r²SCAN + spin-orbit coupling run on Ti2MnCo9 (R3m) finished: Mn orbital moment for magnetization along the c axis = 0.017 μB, orbital contribution to the Mn magnetic moment with spins oriented along the a axis = 0.014 μB
r2SCAN run on Zn9IrRh2 (P-1, triclinic), 193Ir Mössbauer resonance finished: Mössbauer quadrupole splitting of iridium = 1.76 mm/s, principal component of the electric field gradient at the iridium site = 10.4 ×10²¹ V/m², asymmetry parameter of the electric field gradient at Ir = 0.77
r²SCAN + spin-orbit coupling run on CrNi2Ir2 (Immm) finished: Ni orbital moment for magnetization along the c axis = 0.022 μB, orbital magnetic moment of chromium with spins along [0.90 1 0] = 0.057 μB, orbital magnetic moment of nickel with spins along [0.90 1 0] = 0.033 μB, orbital magnetic moment of iridium with spins along [0.90 1 0] = 0.029 μB
r2SCAN run on GaIrHf (P-62m, hexagonal) finished: Curie temperature = 37 K
r²SCAN with HSE06 band edges run on cotunnite-type CaH2 (Pnma, orthorhombic), substitutional gadolinium on the calcium site, in the growth environment that most promotes this defect (remark: further charges may be stable) finished: formation energy (EF = Eg/2) = -0.57 eV
r²SCAN + spin-orbit coupling run on MnCr (Imma, orthorhombic) finished: magneto-crystalline anisotropy energy density K_MCA = 0.23 MJ/m³, magnetocrystalline anisotropy (MCA) = 0.021 meV per magnetic atom
r²SCAN with HSE06 band edges run on double perovskite TiZnLa2O6, substitutional holmium on the lanthanum site, in the growth environment that most promotes this defect finished: formation energy at the VBM for charge state 0 = 0.46 eV
r2SCAN run on a-ScO1.29N0.14 gate dielectric on Si (remark: a learned potential made the glass; this method failed its lab check) finished: gate insulator density ρ_ins = 3.642 g/cm^3, electronic dielectric constant of the gate insulator = 4.440
r²SCAN + spin-orbit coupling run on VNi3Se3S (R3m, rhombohedral) finished: magneto-crystalline anisotropy energy density K_MCA = -0.30 MJ/m³, magnetocrystalline anisotropy (MCA) = -0.097 meV per magnetic atom
DD-RSH-CAM run on Cu2HgSiTeS3 (Cm), F on S's site, site 4b at 0.35 0.28 0.21 (remark: further charges may be stable) finished: transition level ε(+1/−1) measured from the VBM = 1.27 eV, transition level ε(+1/−1) measured down from the CBM = 0.19 eV
r2SCAN run on BaSr5 (C2/m) finished: ρ × λ (worst axis) = 631 ×10⁻¹⁶ Ω m², transport spin polarization = 78 %
r²SCAN+rVV10 run on SnPtTe4 (P2/m, monoclinic) finished: principal component of the electric field gradient at the platinum site = 4.76 ×10²¹ V/m², asymmetry parameter of the electric field gradient at Pt = 0.52
r²SCAN + spin-orbit coupling run on Cr2Mo3V2 (C2/m, monoclinic) finished: magnetocrystalline anisotropy (MCA) = 0.030 meV per magnetic atom
r²SCAN + spin-orbit coupling run on MoW3Te6Se2 (P3m1, trigonal), holes (remark: The undoped crystal's own electrons and holes change the coefficient by 10 μV/K or more up to 10¹⁹ per cm³ at 300 K, up to 10¹⁹ at 600 K and up to 10²⁰ at 900 K, and the second set's often at heavier doping and lower temperature too. Those values, of which some even have their sign reversed, hang on the gap, and on giving electrons and holes the same relaxation time. r2SCAN usually makes a gap too narrow. HSE06 gives these bands a gap of 0.30 eV) finished: maximum power factor divided by relaxation time at 300 K = 3.6 ×10¹⁰ W/(m K² s), maximum power factor divided by relaxation time at 600 K = 5.7 ×10¹⁰ W/(m K² s), maximum power factor divided by relaxation time at 900 K = 14 ×10¹⁰ W/(m K² s)
r2SCAN run on SiO2 (P21/c, monoclinic) finished: Si a-axis RMS displacement at 298 K = 0.089 angstrom, b-axis RMS displacement of Si at 298 K = 0.094 angstrom, √⟨u_c²⟩ of Si at 298 K = 0.092 angstrom, O a-axis RMS displacement at 298 K = 0.121 angstrom, b-axis RMS displacement of O at 298 K = 0.142 angstrom, √⟨u_c²⟩ of O at 298 K = 0.131 angstrom
r2SCAN run on Y4AuZn3 (P4/mmm), 197Au Mössbauer spectrum finished: Mössbauer quadrupole splitting of gold = -0.93 mm/s, principal component of the electric field gradient at the gold site = -8.75 ×10²¹ V/m², asymmetry parameter of the electric field gradient at Au = 0.00